initially bare AlN(10-10), after adsorbing 6.5 F per nm², 0.93 nm² cell / HSE06//r2SCAN+rVV10 (remark: a rebuilt layer, which a real surface needn't reach) / surface-modification-induced change in vacuum level relative to the electrostatic potential at the slab center: 1.20 eV
Cl-substituted hydroxylated β-Ga2O3(010) (2.9 OH/nm² replaced, out of 5.8 terminal and 5.8 bridging OH/nm²), A = 1.37 nm² per surface cell / rev-vdW-DF2//r2SCAN+rVV10 / surface-modification-induced change in vacuum level relative to the electrostatic potential at the slab center: 0.90 eV
Si(100)-p(2×2) + 5.1 Br/nm², adsorbed on the bare buckled-dimer surface, A = 1.18 nm² per surface cell / r2SCAN+rVV10 (remark: this method missed its lab check on level shifts) / surface-modification-induced change in vacuum level relative to the electrostatic potential at the slab center: 0.40 eV
β-Si3N4(0001) with 6.0 OH and 6.0 NH per nm², after replacing 4.0 OH per nm² by F, 1.50 nm² cell / RPBE//r2SCAN+rVV10 (remark: the starting surface has a lower form) / surface-modification-induced change in vacuum level relative to the electrostatic potential at the slab center: -0.24 eV
initially bare amorphous HfO2, after adsorbing 7.5 HCl per nm², 1.20 nm² cell / r2SCAN+rVV10 (remark: a rebuilt layer, which a real surface needn't reach; one patch of a glass that a learned potential made) / surface-modification-induced change in vacuum level relative to the electrostatic potential at the slab center: -0.29 eV
initially bare α-Al2O3(0001), after adsorbing 0.7 HBr per nm², 1.37 nm² cell / RPBE//r2SCAN+rVV10 / surface-modification-induced change in vacuum level relative to the electrostatic potential at the slab center: 0.69 eV
hydroxyl-terminated anatase-phase TiO2(001) carrying 4.7 singly coordinated OH groups per nm², after 4.7 OH groups per nm² were each replaced by one Cl, A = 1.28 nm² per surface cell / HSE06//r2SCAN+rVV10 / surface-modification-induced change in vacuum level relative to the electrostatic potential at the slab center: 0.74 eV
restructured pre-fluorinated wurtzite ZnO(10-10) carrying F, following adsorption of 6.0 HF nm⁻², A = 1.34 nm² per surface cell / HSE06//r2SCAN+rVV10 (remark: a rebuilt layer, which a real surface needn't reach) / surface-modification-induced change in vacuum level relative to the electrostatic potential at the slab center: -0.39 eV
a rearranged form of amorphous SiO2 with F, after adsorbing 0.7 HF per nm², 1.45 nm² cell / HSE06//r2SCAN+rVV10 (remark: a rebuilt layer, which a real surface needn't reach; one patch of a glass that a learned potential made) / surface-modification-induced change in vacuum level relative to the electrostatic potential at the slab center: -0.24 eV